At the DFT-r2SCAN level, Sc4GeSbTe2 (P2/m) shows an elastic constant (C11) of 126 GPa, an elastic constant (C12) of 38.2 GPa, an elastic constant (C13) of 46.0 GPa, an elastic constant (C22) of 128 GPa, an elastic constant (C23) of 46.1 GPa and an elastic constant (C33) of 114 GPa. At the DFT-r2SCAN level, MnAu6Zn5 (P2/m) shows a magnetic moment of 0.00 μB/atom. At the DFT-HSE06 level, MgV2O4 (P1) shows a computed band gap of 2.56 eV. At the DFT-r2SCAN level, LaYCo4P4 (P4/mmm) shows a colour CIELAB (L*) of 72, a colour CIELAB (a*) of 1, a colour CIELAB (b*) of 4 and a colour CIELAB (C*) of 4.